{"formula": "ScPt2Au", "sg": "I-4m2", "xc": "r²SCAN", "intraband plasma frequency [eV]": 3.95, "root-mean-square Fermi velocity [×10⁵ m/s]": 6.18, "resistivity–mean free path product (ρλ) [×10⁻¹⁶ Ω m²]": 21.1, "plasma frequency along the direction where it is lowest [eV]": 3.18, "max. plasma freq. [eV]": 5.17, "resistivity × MFP along the best axis [×10⁻¹⁶ Ω m²]": 13.3}
{"formula": "AuY5", "sg": "C2/m", "xc": "r²SCAN", "intraband plasma frequency [eV]": 2.36, "root-mean-square Fermi velocity [×10⁵ m/s]": 2.67, "resistivity–mean free path product (ρλ) [×10⁻¹⁶ Ω m²]": 26.1, "plasma frequency along the direction where it is lowest [eV]": 1.93, "max. plasma freq. [eV]": 2.76, "resistivity × MFP along the best axis [×10⁻¹⁶ Ω m²]": 20.2}
{"formula": "Ca4Pd2PtAg", "sg": "R-3m", "xc": "r²SCAN", "intraband plasma frequency [eV]": 4.54, "root-mean-square Fermi velocity [×10⁵ m/s]": 8.75, "resistivity–mean free path product (ρλ) [×10⁻¹⁶ Ω m²]": 21.7, "plasma frequency along the direction where it is lowest [eV]": 4.49, "max. plasma freq. [eV]": 4.56, "resistivity × MFP along the best axis [×10⁻¹⁶ Ω m²]": 21.6}
{"formula": "RhRu2Y3", "sg": "Cmmm", "xc": "r²SCAN", "intraband plasma frequency [eV]": 5.62, "root-mean-square Fermi velocity [×10⁵ m/s]": 6.78, "resistivity–mean free path product (ρλ) [×10⁻¹⁶ Ω m²]": 11.0, "plasma frequency along the direction where it is lowest [eV]": 5.49, "max. plasma freq. [eV]": 5.83, "resistivity × MFP along the best axis [×10⁻¹⁶ Ω m²]": 9.89}
{"formula": "Pt2Co2O7", "sg": "Fd-3m", "xc": "r2SCAN+U", "intraband plasma frequency [eV]": 1.63, "root-mean-square Fermi velocity [×10⁵ m/s]": 1.68, "resistivity–mean free path product (ρλ) [×10⁻¹⁶ Ω m²]": 35.4, "current spin polarization [%]": 100}
{"formula": "IrMgCa", "sg": "P-62m", "xc": "r²SCAN", "intraband plasma frequency [eV]": 3.09, "root-mean-square Fermi velocity [×10⁵ m/s]": 4.12, "resistivity–mean free path product (ρλ) [×10⁻¹⁶ Ω m²]": 22.7, "plasma frequency along the direction where it is lowest [eV]": 2.98, "max. plasma freq. [eV]": 3.28, "resistivity × MFP along the best axis [×10⁻¹⁶ Ω m²]": 21.0}
{"formula": "Al3Au9Sr", "sg": "C2/m", "xc": "r²SCAN", "intraband plasma frequency [eV]": 4.87, "root-mean-square Fermi velocity [×10⁵ m/s]": 7.52, "resistivity–mean free path product (ρλ) [×10⁻¹⁶ Ω m²]": 16.7, "plasma frequency along the direction where it is lowest [eV]": 4.53, "max. plasma freq. [eV]": 5.05, "resistivity × MFP along the best axis [×10⁻¹⁶ Ω m²]": 15.6}
{"formula": "GaRh4Ni4", "sg": "I4/mmm", "xc": "r²SCAN", "intraband plasma frequency [eV]": 4.46, "root-mean-square Fermi velocity [×10⁵ m/s]": 2.76, "resistivity–mean free path product (ρλ) [×10⁻¹⁶ Ω m²]": 8.15, "plasma frequency along the direction where it is lowest [eV]": 4.27, "max. plasma freq. [eV]": 4.81, "resistivity × MFP along the best axis [×10⁻¹⁶ Ω m²]": 6.79}
{"formula": "Sn4S5", "sg": "I4/m", "xc": "r2SCAN+rVV10", "intraband plasma frequency [eV]": 3.45, "root-mean-square Fermi velocity [×10⁵ m/s]": 5.43, "resistivity–mean free path product (ρλ) [×10⁻¹⁶ Ω m²]": 23.5, "plasma frequency along the direction where it is lowest [eV]": 3.16, "max. plasma freq. [eV]": 3.97, "resistivity × MFP along the best axis [×10⁻¹⁶ Ω m²]": 18.4}
{"formula": "SnNbRu2", "sg": "I4/mmm", "xc": "r²SCAN", "intraband plasma frequency [eV]": 3.41, "root-mean-square Fermi velocity [×10⁵ m/s]": 3.83, "resistivity–mean free path product (ρλ) [×10⁻¹⁶ Ω m²]": 16.8, "plasma frequency along the direction where it is lowest [eV]": 2.36, "max. plasma freq. [eV]": 3.82, "resistivity × MFP along the best axis [×10⁻¹⁶ Ω m²]": 13.2}
{"formula": "La3Mg3Pd2Au", "sg": "P-62m", "xc": "r²SCAN", "intraband plasma frequency [eV]": 3.32, "root-mean-square Fermi velocity [×10⁵ m/s]": 3.96, "resistivity–mean free path product (ρλ) [×10⁻¹⁶ Ω m²]": 18.9, "plasma frequency along the direction where it is lowest [eV]": 2.75, "max. plasma freq. [eV]": 4.23, "resistivity × MFP along the best axis [×10⁻¹⁶ Ω m²]": 12.2}
{"formula": "ordered ScMg0.5Zn0.5", "sg": "P4/mmm", "xc": "r²SCAN", "intraband plasma frequency [eV]": 3.05, "root-mean-square Fermi velocity [×10⁵ m/s]": 2.72, "resistivity–mean free path product (ρλ) [×10⁻¹⁶ Ω m²]": 16.3, "plasma frequency along the direction where it is lowest [eV]": 2.97, "max. plasma freq. [eV]": 3.22, "resistivity × MFP along the best axis [×10⁻¹⁶ Ω m²]": 15.4}